SrIrNi in Imma by GGA-PBEsol → electronic DOS in a window of about ±0.4 eV centered on the Fermi energy 0.780 states/eV per atom
Na5H4F in C2/m by HSE → computed min. direct gap 5.606 eV
Au2AgInSb in P3m1, Ag_{Sb} (q = 0) center, 30-atom supercell by AM05 → electronic DOS in a window of about ±0.4 eV centered on the Fermi energy 0.356 states/eV per atom
CaPd2SiP in I4mm, (100) facet, 8.2 Å slab by GGA-PBEsol → electronic DOS in a window of about ±0.2 eV centered on the Fermi energy 0.512 states/eV per atom